DFT results

Q: What does ωB97X-D3(BJ) give for gaseous SiMeI3⁻ (doublet, anion of: triiodo(methyl)silane)?
A: The largest I-Si-I angle is 143 degrees.